{"formula": "a-InGaZnO4 cooled at a rate of 270 × 10¹² K/s", "case": "Zn atom (bonded to 4 O at 1.91 to 2.03 Å), melt-quench model no. 6, without defects", "xc": "r2SCAN meta-GGA", "remark": "such values missed their lab check; a learned potential made the glass", "quadrupole coupling C_Q of ⁶⁷Zn [MHz]": 13.7, "field-gradient asymmetry η": 0.69}